{"formula": "non-crystalline InGaZnO4", "case": "Ga atom (bonded to 4 O; 3.91 Å from the defect) at interstitial H (charge +1; as a hydroxyl; nearest metals Zn at 2.2 Å, In at 2.6 Å, Ga at 2.7 Å, In at 2.8 Å and Ga at 2.9 Å)", "xc": "LAK on r²SCAN geometries", "remark": "such values missed their lab check; a learned potential made the glass", "⁷¹Ga quadrupole coupling constant (C_Q) [MHz]": -8.5}
{"formula": "amorphous indium gallium zinc oxide with an atomic ratio of In:Ga:Zn = 1:3:2", "case": "Ga atom (bonded to 4 O; 3.08 Å from the defect) at an O vacancy holding one H (charge -1; as H on metal; the missing O was bonded to 2 Ga and 1 Zn; nearest metals Zn at 1.9 Å, Ga at 2.0 Å, Ga at 2.7 Å, Ga at 3.2 Å and In at 3.4 Å)", "xc": "HSE06 on r²SCAN geometries", "remark": "such values missed their lab check; a learned potential made the glass; metals trap two of the electrons, and in HSE06 such forms are almost never as stable as charge +1", "⁷¹Ga quadrupole coupling constant (C_Q) [MHz]": 29.3}
{"formula": "amorphous oxide of In and Ga in the atomic ratio 3:1", "case": "Ga atom (bonded to 5 O at 1.84 to 2.07 Å), defect-free quenched configuration #2", "xc": "LAK on r²SCAN geometries", "remark": "such values missed their lab check; a learned potential made the glass", "⁷¹Ga quadrupole coupling constant (C_Q) [MHz]": -15.5}
{"formula": "amorphous oxide of Ga and Zn in the atomic ratio 1:1", "case": "Ga atom (bonded to 4 O; 3.97 Å from the defect) at an O vacancy holding two H (charge +2; as one H on metal and a hydroxyl; the missing O was bonded to 2 Ga and 1 Zn; nearest metals Ga at 1.7 Å, Ga at 2.1 Å, Zn at 2.2 Å, Zn at 3.3 Å and Zn at 3.5 Å)", "xc": "LAK on r²SCAN geometries", "remark": "such values missed their lab check; a learned potential made the glass", "⁷¹Ga quadrupole coupling constant (C_Q) [MHz]": 14.5}
{"formula": "amorphous Ga2O3", "case": "Ga atom (bonded to 5 O; 3.86 Å from the defect) at interstitial H (charge -1; as H on metal; nearest metals Ga at 1.5 Å, Ga at 2.7 Å, Ga at 2.9 Å, Ga at 3.1 Å and Ga at 3.4 Å)", "xc": "LAK on r²SCAN geometries", "remark": "such values missed their lab check; a learned potential made the glass; usually not the lowest form at this charge", "⁷¹Ga quadrupole coupling constant (C_Q) [MHz]": -10.6}
{"formula": "amorphous indium gallium zinc oxide with an atomic ratio of In:Ga:Zn = 2:2:1", "case": "Ga atom (bonded to 4 O at 1.83 to 1.87 Å), defect-free quenched configuration #6", "xc": "DFT-r2SCAN", "remark": "such values missed their lab check; a learned potential made the glass", "⁷¹Ga quadrupole coupling constant (C_Q) [MHz]": 14.8, "quadrupolar asymmetry": 0.35}